DFT results

According to RPBE//rev-vdW-DF2, CH2 adsorbed on Si-terminated C49-TiSi2(021) (axes a < c < b) (remark: the same calculation in rev-vdW-DF2 missed its lab check) has a formation energy ΔEf with respect to gaseous CH₄ and H₂ of 1.00 eV.